Formula	Case	Method	Remark	Result
In-Ga-O in the amorphous phase (In:Ga at. ratio 3:1)	In atom (bonded to 5 O; 3.94 Å from the defect) at an O vacancy (charge 0; the missing O was bonded to 3 In and 1 Ga; nearest metals Ga at 1.6 Å, In at 1.9 Å, In at 2.4 Å, In at 2.5 Å and In at 3.7 Å)	HSE06 on r2SCAN geometries	such values missed their lab check, which had only other elements; a learned potential made the glass	nuclear quadrupole interaction constant C_Q(¹¹⁵In) 360 MHz
In2O3 with an amorphous structure	In atom (bonded to 5 O; 3.79 Å from the defect) at an O vacancy holding two H (charge 0; as two H on metals; the missing O was bonded to 4 In; nearest metals In at 2.1 Å, In at 2.4 Å, In at 2.7 Å, In at 2.8 Å and In at 3.5 Å)	r2SCAN	such values missed their lab check, which had only other elements; a learned potential made the glass; includes a lasting rearrangement of the glass	nuclear quadrupole interaction constant C_Q(¹¹⁵In) 169 MHz; electric field gradient asymmetry parameter 0.85
In-Ga-O in the amorphous phase (In:Ga at. ratio 2:1)	In atom (bonded to 5 O; 3.20 Å from the defect) at interstitial H (charge +1; as a hydroxyl; nearest metals In at 2.6 Å, In at 2.6 Å, In at 2.9 Å, In at 3.2 Å and Ga at 3.4 Å)	LAK on r2SCAN geometries	such values missed their lab check, which had only other elements; a learned potential made the glass	nuclear quadrupole interaction constant C_Q(¹¹⁵In) 268 MHz
InGaZnO4 with an amorphous structure	In atom (bonded to 5 O at 2.04 to 2.19 Å), non-defective cell, melt-quench realization 1	r2SCAN with semicore states	such values missed their lab check, which had only other elements; a learned potential made the glass	nuclear quadrupole interaction constant C_Q(¹¹⁵In) 357 MHz
amorphous In-Zn oxide (In:Zn = 1:1)	In atom (bonded to 5 O; 2.98 Å from the defect) at interstitial H (charge +1; as a hydroxyl; nearest metals Zn at 2.2 Å, Zn at 2.4 Å, Zn at 2.5 Å, In at 2.6 Å and In at 2.7 Å)	r2SCAN	such values missed their lab check, which had only other elements; a learned potential made the glass; includes a lasting rearrangement of the glass	nuclear quadrupole interaction constant C_Q(¹¹⁵In) -356 MHz; electric field gradient asymmetry parameter 0.80
amorphous In-Ga-Zn oxide (In:Ga:Zn = 10:1:1)	In atom (bonded to 5 O; to 6 O without the defect; 3.40 Å from the defect) at interstitial H (charge -1; as a hydroxyl; nearest metals In at 2.6 Å, In at 2.6 Å, In at 2.6 Å, In at 2.7 Å and In at 3.4 Å)	r2SCAN	such values missed their lab check, which had only other elements; a learned potential made the glass; it may ionize in a larger cell; metals trap two of the electrons, and in HSE06 such forms are almost never as stable as charge +1	nuclear quadrupole interaction constant C_Q(¹¹⁵In) -142 MHz; electric field gradient asymmetry parameter 0.42
In-Zn-O in the amorphous phase (In:Zn at. ratio 1:2)	In atom (bonded to 5 O and 1 H; to 5 O without the defect; 2.12 Å from the defect) at an O vacancy holding one H (charge +1; as H on metal; the missing O was bonded to 2 In and 2 Zn; nearest metals Zn at 2.0 Å, Zn at 2.1 Å, In at 2.1 Å, In at 2.4 Å and Zn at 3.4 Å)	r2SCAN	such values missed their lab check, which had only other elements; a learned potential made the glass; the sign means little, as η is near 1	nuclear quadrupole interaction constant C_Q(¹¹⁵In) -194 MHz; electric field gradient asymmetry parameter 0.96
amorphous 1:2:1 indium-gallium-zinc oxide	In atom (bonded to 6 O at 2.10 to 2.42 Å), non-defective cell, melt-quench realization 3	LAK on r2SCAN geometries	such values missed their lab check, which had only other elements; a learned potential made the glass; the sign means little, as η is near 1	nuclear quadrupole interaction constant C_Q(¹¹⁵In) 94 MHz